DFT results

formula & case & functional & remark & energy of the final state relative to the neutral dangling bond alone and HF in the gas [eV] \\
\hline
Si dangling bond bonded to two C atoms and one N atom near the interface between nitrided SiO2 and 4H-SiC(11-20) & 0.6 Å into the 4H-SiC from interface 1, total charge 0, reaction: Si• + HF → Si-F + H & HISS & one path at one site in one model; the products have a lower arrangement; not checked against measurements & -0.26 \\